r²SCAN+rVV10 gives an O atom (in C2H8HfInO3; bonded to H, Hf and In) of the adsorbed product of the step Hf-O-H* + InMe3 → Hf-O-InMe2* + CH4 (earlier: HfCl4 binds at O-H and loses Cl as HCl, then H2O replaces the grafted group's Cl with OH, releasing HCl (three times)) on (101)-oriented α-cristobalite SiO₂ with a single-silanol surface concentration of 4.9 × 10¹⁴ cm⁻² (coverage 0.61 per nm²) (remark: the product may have lower forms) an O–H bond length of 0.96 angstrom, an O–Hf bond length of 2.03 angstrom, an O–In bond length of 2.35 angstrom and a z coordinate relative to the highest non-hydrogen atom of the slab without adsorbate of 2.7 angstrom.